First-principles data

Calculations on orthorhombic Hf1 Pt1 Si1 (Pnma) (+3.6% biaxial strain in the (001) plane) with PBEsol yield a total energy per atom referenced to zero strain of 42.80 meV atom⁻¹ and an average in-plane stress (tensile positive) of 11.38 GPa.
With PET-OMAD-S (machine-learned potential), we obtain for a sheet of GeGaSbTe4 (+2.4% biaxial strain in its plane) a total energy per atom referenced to zero strain of 6.430 meV atom⁻¹ and a mean in-plane stress (σxx + σyy)/2 (negative in compression) of 2.001 N/m.
Calculations on FePdCo2 (I4/mmm) (+1.2% biaxial strain in the (001) plane) with EAM (force field) yield a total energy per atom referenced to zero strain of 0.988 meV atom⁻¹ and an average in-plane stress (tensile positive) of 0.982 GPa.
Calculations on trigonal ordered Si0.5Ge0.25Sn0.25 (P3m1) (+1.5% uniaxial strain along [11-20]) with LDA yield a total energy per atom referenced to zero strain of 1.521 meV atom⁻¹ and a σ (uniaxial, tension positive) of 1.465 GPa.
Calculations on orthorhombic Nb1 W6 (Fmmm) (-2% uniaxial strain along [100]) with GFN1-xTB (tight binding) yield a total energy per atom referenced to zero strain of 5.146 meV atom⁻¹ and a σ (uniaxial, tension positive) of -5.163 GPa.
Calculations on TaNbO5 (Pm) (-1% uniaxial strain along [001]) with PBEsol yield a total energy per atom referenced to zero strain of 0.596 meV atom⁻¹ and a σ (uniaxial, tension positive) of -1.162 GPa.
With PET-MAD-S 1.6 (machine-learned potential), we obtain for orthorhombic O9 Pb3 Ti2 Zr1 (Pmm2) (-1% biaxial strain in the (001) plane) a total energy per atom referenced to zero strain of 1.458 meV atom⁻¹ and an average in-plane stress (tensile positive) of -1.673 GPa.
Calculations on monoclinic Ag1 Cu5 Sn2 (Pm) (+2.4% uniaxial strain along [001]) with SevenNet-0 (machine-learned potential) yield a total energy per atom referenced to zero strain of 1.298 meV atom⁻¹ and a σ (uniaxial, tension positive) of 1.101 GPa.
Calculations on cubic potassium tantalate (Pm-3m) (+2.4% biaxial strain in the (111) plane, other dimensions held) with PBE yield a total energy per atom referenced to zero strain of 19.60 meV atom⁻¹ and an average in-plane stress (tensile positive) of 9.683 GPa.
With MACE-MPA-0 (machine-learned potential), we obtain for rhombohedral Al1 Ga2 O6 Sc1 (R3) (+2.4% shear strain between [11-20] and [1-100]) a total energy per atom referenced to zero strain of 1.708 meV atom⁻¹ and a τ of 2.256 GPa.
Calculations on tetragonal La1 O4 Pb1 Sc1 (I4mm) (+3% uniaxial strain along [001]) with SevenNet-0 (machine-learned potential) yield a total energy per atom referenced to zero strain of 0.984 meV atom⁻¹ and a σ (uniaxial, tension positive) of 0.717 GPa.
Calculations on rhombohedral Ni1 Ru1 (R-3m) (-1% biaxial strain in the (0001) plane) with SevenNet-0 (machine-learned potential) yield a total energy per atom referenced to zero strain of 3.801 meV atom⁻¹ and an average in-plane stress (tensile positive) of -4.893 GPa.
With SevenNet-l3i5 (machine-learned potential), we obtain for alpha-bismuth ferrite (+1% biaxial strain in the (0001) plane) a total energy per atom referenced to zero strain of 2.085 meV atom⁻¹ and an average in-plane stress (tensile positive) of 2.592 GPa.
Calculations on orthorhombic Al3 As1 P2 (Imm2) (+2.4% biaxial strain in the (001) plane) with LDA yield a total energy per atom referenced to zero strain of 8.606 meV atom⁻¹ and an average in-plane stress (tensile positive) of 2.729 GPa.
With BLYP+D3, we obtain for wurtzite gallium phosphide (P63mc) (-2.4% uniaxial strain along [0001], other dimensions held) a total energy per atom referenced to zero strain of 7.339 meV atom⁻¹ and a σ (uniaxial, tension positive) of -4.543 GPa.
With optB88-vdW, we obtain for tetragonal indium monotelluride (+1.5% shear strain between [100] and [001]) a total energy per atom referenced to zero strain of 0.323 meV atom⁻¹ and a τ of 0.202 GPa.